Computed values

Q: What does ωB97X-D3(BJ) give for gaseous SnH2(OMe)2⁻ (doublet, anion of: dihydridodimethoxotin)?
A: The Hirshfeld spin on each OCH3 ligand is 0.16.